Simulation summary

formula & space group & method & remark & total energy with respect to the Pm$\bar{3}$-ordered phase [meV/atom] \\
\hline
trigonal RbRaF$_{6}$ & P3 & DFT (PBEsol) & - & -104.6 \\
trigonal V$_{6}$NiP & P$\bar{3}$ & HISS & doubtful: it includes the strain energy of another functional's geometry & 3.770 \\
trigonal Cr$_{6}$SnSi & P3 & HSEsol & doubtful: it includes the strain energy of another functional's geometry & -15.50 \\
trigonal TiZr$_{6}$Bi & P3 & hybrid DFT (HSE06) & doubtful: it includes the strain energy of another functional's geometry & 3.055 \\